Calculated properties

According to LDA on PBEsol geometries, randomly placed C atoms on N sites in Ta2N (space group P-3m1) (3.0 per 100 lattice sites, or 9% of the N sites) has a density of states at the Fermi level of 0.38 states/(eV atom).
According to ωB97M-V/SMD//B3LYP-D4 with no outer waters, the aqueous conversion of [Zn(NH2OH)(H2O)5]²⁺ (octahedral, singlet, ligand bound by 1 amine N, protonated at O on N) to [Zn(NH2OH)(H2O)4]²⁺ (trigonal bipyramidal, singlet, ligand bound by 1 amine N, protonated at O on N) (balanced by liquid water; ligand, in any protonation state: hydroxylamine) (remark: not checked against measurements; a structure keeps a stray imaginary mode) has a standard Gibbs energy change at 25 °C of 8.2 kJ/mol.
According to r2SCAN+rVV10, a surface Al atom (bonded to 3 N, and to Cl of the adsorbate; 0.1 Å above the adsorbate-free surface's top heavy atom) beside reacted SiCl4 (split into Cl3Si (on Al and N) and Cl (on Al)) on bare AlN (101̄0) substrate (surface coverage 1.08 nm⁻²) (remark: other products may be lower) has a shortest bond length Al-N of 1.86 Å, a longest bond length Al-N of 2.00 Å and a bond length Al-Cl (to the adsorbate) of 2.14 Å.
According to PBE0-D3(BJ)//ωB97X-D3(BJ), electron-impact ion-pair formation from gas-phase ZrClI giving ZrCl⁺ and I⁻ (remark: not checked against measurements) has a thermochemical threshold energy at 0 K of 7.51 eV.
According to r2SCAN, an O atom (bonded to 2 In and 1 Zn; to 2 In and 2 Zn without the defect; 2.25 Å from the defect) at interstitial H (charge -1; as H on metal; nearest metals Zn at 1.7 Å, In at 1.8 Å, Zn at 2.6 Å, Ga at 3.2 Å and Zn at 3.2 Å) in amorphous InGaZnO_x (In/Ga/Zn molar ratio 1/1/4) (remark: not checked against measurements; a learned potential made the glass; usually not the lowest form at this charge; without the cell's charged background, about 0.2 eV higher per unit of positive charge; with the core hole its sign may differ) has an initial-state O 1s binding-energy shift (relative to its element's mean in the defect-free film) of -0.27 eV and an initial-state O 1s binding-energy shift (relative to the same atom without the defect) of -0.30 eV.
At the ωB97M-V/SMD//B3LYP-D4 level, aqueous-phase Si–Cl bond breaking induced by the OH⁻ ion in Si(SiH₃)₃–Cl (model cluster for halogen-etched silicon) (3 additional explicit water molecules, 1 M etchant, direct pathway without adduct formation) (remark: this method missed its lab check; rough, as its top isn't a saddle) shows a gas-phase electronic part of the Gibbs energy barrier at 25 °C of -54.6 kJ/mol, a continuum solvation part of the Gibbs energy barrier at 25 °C of 27.4 kJ/mol, a zero-point part of the Gibbs energy barrier at 25 °C of 11.5 kJ/mol, a thermal enthalpy part of the Gibbs energy barrier at 25 °C of -1.3 kJ/mol and an entropic (-TΔS) part of the Gibbs energy barrier at 25 °C of 57.4 kJ/mol.
According to r2SCAN, Ge on Si's site at the stacking fault on (110) in WSi2 (space group I4/mmm) (with a shift of 1/4[1-11]) (remark: not checked against measurements) has a segregation energy (on the site nearest the fault plane, negative if bound) of 0.052 eV and a segregation energy (on the lowest site near the fault, negative if bound) of -0.002 eV.
According to PBEsol, the step along [011] on the Al-terminated (100) surface of ruthenium aluminide (space group Pm3̄m) (unreconstructed, one layer high, from the vicinal (5 -1 1) surface with terraces 10.5 Å wide, third lowest-energy edge termination in PBEsol at midway chemical potentials, whose least coordinated atom is Al with 7 neighbours, with 1 fewer Al atom per period than the crystal and its terraces would have, for the Ru atom with 8 neighbours within 3.09 Å) has an outward displacement from the bulk site (normal to the vicinal surface) of -0.11 Å, a mean change in its bond lengths from the bulk of -2.5 % and a centre of its occupied d states (relative to the Fermi level) of -1.71 eV.
According to r2SCAN+SOC + Boltzmann transport with a constant relaxation time, Au₂HfAl (space group Fm3̄m) (r2SCAN-relaxed structure) (remark: the same calculation in r2SCAN missed its lab check on Hall coefficients for a constant mean free path; the lattice has imaginary phonons at 295 K in one or more functionals) has an ordinary weak-field Hall coefficient at 295 K (negative if electron-like) of -3.81 ×10⁻¹⁰ m³/C.
At the HSE06 on r2SCAN+rVV10 geometries level, Lu,Nb-codoped polar orthorhombic ZrO₂ (Pca2₁) with 6.25% Lu and 6.25% Nb on the cation sites (0 GPa, one Zr₂₈Lu₂Nb₂O₆₄ quasirandom supercell, lowest of the unconstrained ferroelectric switching paths found, 32 formula units) shows a theoretical band gap (at the transition state) of 4.86 eV.
At the HSE06 on r2SCAN geometries level, W-doped β-Ga₂O₃ (C2/m, 4.17% of Ga sites substituted, 1.6×10²¹ cm⁻³) (r2SCAN cell dimensions of the dopant-free crystal, periodic neutral dopants on 6-coordinate sites with O ligands, local point group m, spin-orbit effects excluded) (remark: not checked against measurements; one dopant per cell can't show mixed charge states) shows a number of free carriers per dopant in the host's bands of 0.00.
At the CCSD(T) with measured sublimation enthalpies level, the net reaction MoF₆(gas) + 3 HCHO(gas) → Mo(solid) + 3 CO(gas) + 6 HF(gas) shows a reaction enthalpy at 298 K of -1.12 eV.
According to RPBE on rescaled rev-vdW-DF2 geometries, outward diffusion of H at the Ir(111) surface (the most weakly bound atom of an adsorbed layer of 15.5 H atoms/nm² (9 per cell), with the others left on the surface, from its most stable site 2.15 to 4.3 Å deep to that up to 2.15 Å deep) (remark: not checked against measurements) has an overall barrier (without zero-point energy) of 0.26 eV.
According to rev-vdW-DF2, CH₃CHCHC adspecies on the Si termination of CoSi₂(111) has a net Bader charge on the adsorbate of -1.42 e, a work function change on adsorption (one adsorbate per 1.12 nm²) of -0.40 eV and a highest harmonic wavenumber of the adsorbate of 3003 cm-1.
At the HSE06 ΔSCF on r2SCAN+rVV10 geometries level, a surface Al atom (bonded to 3 O, and to N of the adsorbate; 0.3 Å above the adsorbate-free surface's top heavy atom; one of 2 alike) beside intact adsorbed ZrCp(NMe2)3 on clean α-Al₂O₃(0001) slab (surface coverage 0.73 nm⁻²) (remark: its lab check passed, but had no case like this; partly dissociated, with a bond stretched by over 18%; its calibration, in a metal, may not carry over; at best metastable, as a reacted form is lower) shows a core-level Al 2p3/2 binding energy (from the vacuum level of the adsorbate-free surface, calibrated to one measured line) of 78.00 eV.
At the ωB97M-V without VV10//ωB97X-D3(BJ) level, gaseous TiCp(NH2)3 (name: triamido(cyclopentadienyl)titanium) (remark: not checked against measurements) shows a mean static electronic polarizability of 17.6 Å³.
At the ωB97X-D3(BJ) level, gaseous Ni(CO)3(NMe3)⁻ (doublet, in loosely held pieces, anion of: tricarbonyl(trimethylamine)nickel) shows a Hirshfeld charge on the Ni atom of -0.20 e and a Hirshfeld spin population on the Ni atom of 0.10.
According to ωB97M-V//ωB97X-D3(BJ), gaseous HfCp(OMe) (name: (cyclopentadienyl)(methoxo)hafnium) (remark: spin-contaminated) has an electronic energy of the triplet relative to the singlet of 0.38 eV.
According to r2SCAN+rVV10, the etch step HCl(g) → Cl (on 1 In) + H (on 1 O) (HCl splitting its H-Cl bond, starting over In and O) on hydroxylated bixbyite In2O3(111), with 3.4 bridging OH per nm² (1.78 nm² slab model) (remark: not checked against measurements; no saddle was found) has an activation barrier (from the start of the path) of 0.00 eV.
At the PBE0-D3(BJ) level, gaseous Nb(NtBu)(NH2)3 shows a shortest Nb-N distance (centre to ligand) of 1.743 Å, a longest Nb-N distance (centre to ligand) of 1.997 Å, an intrinsic atomic orbital charge on the central Nb of 1.44 e and a Bader charge on the central Nb of 2.47 e.
At the scalar-relativistic MP2 level, a pair of neutral Zr and Os atoms in vacuum (energies in the center-of-mass system, collision at zero impact parameter, lowest state found) (remark: not checked against measurements; less sure, as one determinant describes the pair poorly) shows a distance of closest approach (at 1000 eV) of 0.711 Å.
At the transition-state theory on r2SCAN+rVV10 level, the reaction O-[C3H9Si]* + HfCl4 → O-HfCl3* + [C3H9Si]Cl at a full inhibitor layer of (dimethylamino)trimethylsilane (bound by SiMe3(NMe2) + H* → SiC3H9* + C2H7N; 3.4 per nm²), less one molecule per cell, on non-crystalline TiO₂ with 4.1 surface OH groups per square nanometer (in-plane cell area 1.46 nm², pressure of the gas 10 Pa) (remark: not checked against measurements; one patch of a glass that a learned potential made; with estimated vibrations) shows a log10 of the prefactor of the reaction from the adsorbed state in s⁻¹ (250 °C) of 13.1 and a log10 of the rate constant of the reaction from the adsorbed state in s⁻¹ (250 °C) of -4.3.
At the r2SCAN level, a Zn atom (neighbours O at 1.90, 1.92, 1.99 and 2.12 Å; nearest metal Ga at 2.83 Å; 6.59 Å from the defect) at an O vacancy (charge +1; the missing O was bonded to 3 In and 1 Zn; nearest metals In at 2.3 Å, In at 2.4 Å, Zn at 2.5 Å, In at 2.8 Å and Ga at 3.0 Å) in amorphous InGaZnO_x (In/Ga/Zn molar ratio 2/1/3) (remark: a learned potential made the glass; this form is never the stable one in HSE06) shows a net s spin on the atom (in its PAW sphere) of -0.002 electrons, a net p spin on the atom (in its PAW sphere) of -0.001 electrons and a net d spin on the atom (in its PAW sphere) of 0.003 electrons.
At the r2SCAN+rVV10 level, pseudomorphic Ru/Rh(100) shows a biaxial misfit strain (positive if stretched) (against fcc (100) at the same volume per atom) of 0.5 %.
At the r2SCAN level, oxygen vacancy (V_O) in low-density amorphous InGaZnO₄ (ρ = 5.24 g/cm³) (simulation cell of 168 atoms, sample ID 8) (remark: a learned potential made the glass; not checked against measurements) shows a long-range migration barrier from the deepest site (charge +2) of 1.68 eV.
At the RPBE level, a regular Si-O bond near the interface of SiO2 on Si0.75Ge0.25(001) strained to Si (0.6 Å into the Si0.75Ge0.25 from interface 1, total charge 0, reaction: Si-O + H2O → Si-OH + H-O) (remark: one path at one site in one model; the products have a lower arrangement; not checked against measurements) shows a reverse barrier of 0.15 eV and a reaction energy (final less initial state) of 1.39 eV.
At the r2SCAN level, an O atom (neighbours Zn at 1.97 Å (which has 4 O), In at 2.15 Å (5 O), In at 2.22 Å (6 O), In at 2.28 Å (5 O); 5.39 Å from the defect) at an O vacancy holding one H (charge 0; as H on metal; the missing O was bonded to 2 In and 2 Zn; nearest metals In at 2.0 Å, Zn at 2.1 Å, In at 2.2 Å, Zn at 2.3 Å and Zn at 3.0 Å) in amorphous In-Zn-O with In:Zn = 1:1 (remark: not checked against measurements; a learned potential made the glass; it may ionize in a larger cell; this form is never the stable one in HSE06) shows an isotropic ¹⁷O hyperfine coupling of -49.1 MHz, a principal ¹⁷O hyperfine value (smallest in size) of -37.1 MHz, a principal ¹⁷O hyperfine value (middle in size) of -37.2 MHz and a principal ¹⁷O hyperfine value (largest in size) of -72.9 MHz.
At the r2SCAN level, C54 TiSi2(001) with 15.9 O atoms per nm², deposited at random and annealed (mean of 2 samples, 157 Å² surface cell, with a the shortest axis and c the longest) (remark: the bare face reconstructs in this cell) shows a mean Si-O bond length between added atoms and the substrate of 1.70 Å and a mean Ti-O bond length between added atoms and the substrate of 2.08 Å.
According to HSE06 on r2SCAN geometries, an O atom (bonded to 3 In at 2.09 to 2.17 Å) in amorphous InGaZnO_x (In/Ga/Zn molar ratio 4/1/1) (quenched structure 4, no defects) (remark: such values missed their lab check; a learned potential made the glass) has a quadrupole coupling C_Q of ¹⁷O of -3.80 MHz.
According to scalar-relativistic MP2, a pair of neutral As and Cd atoms in vacuum (energies in the center-of-mass system, collision at zero impact parameter, lowest state found) (remark: not checked against measurements) has a distance of closest approach (at 1 eV) of 2.180 Å, a distance of closest approach (at 3 eV) of 1.932 Å, a distance of closest approach (at 10 eV) of 1.648 Å, a distance of closest approach (at 30 eV) of 1.393 Å, a distance of closest approach (at 100 eV) of 1.123 Å and a distance of closest approach (at 300 eV) of 0.893 Å.
According to HSE06 (relaxed in HSE06), interstitial O in amorphous Ga-Zn oxide (Ga:Zn = 1:5) (mean over sites, Fermi level at the conduction band minimum, against ½O2) (remark: a learned potential made the glass; not checked against measurements, and a related check on crystals missed) has a formation energy (charge 0) of 0.79 eV, a formation energy (charge -1) of 0.00 eV and a formation energy (charge -2) of -1.50 eV.
According to r2SCAN + a Boltzmann size-effect model, MgZn2-type ScOs₂ ((101̄0) surface orientation, [1̄21̄0] transport direction, no grain boundaries, purely diffuse surface scattering) (remark: not checked against measurements; its bulk resistivity comes from a calculation that missed its lab check; the mean free path is too short for Boltzmann transport to be reliable) has a square-wire resistivity at 295 K (5 nm wide) of 136 μΩ cm, a square-wire resistivity at 295 K (10 nm wide) of 120 μΩ cm and a square-wire resistivity at 295 K (20 nm wide) of 112 μΩ cm.